{"compound": "SrLa2WO7", "space_group": "P21/c", "method": "HSE", "E_form [eV/atom]": -3.08}
{"compound": "PtSi2O6", "space_group": "C2, no. 5", "method": "r²SCAN", "E_form [eV/atom]": -2.17}
{"compound": "Ru3Se5F2", "space_group": "P21, no. 4", "method": "r²SCAN+rVV10", "E_form [eV/atom]": -0.84}
{"compound": "InWO3", "space_group": "P-1", "method": "r²SCAN+rVV10", "E_form [eV/atom]": -1.91}
{"compound": "YRuVO6", "space_group": "P-1, no. 2", "method": "r²SCAN", "E_form [eV/atom]": -2.47}
{"compound": "YFeInGaN4", "space_group": "Pmn21", "method": "r²SCAN", "E_form [eV/atom]": -0.63}
{"compound": "CoHfS3", "space_group": "P21/m", "method": "r²SCAN+rVV10", "E_form [eV/atom]": -1.20}
{"compound": "Bi2UO6", "space_group": "P-3m1", "method": "r²SCAN+U", "E_form [eV/atom]": -2.21}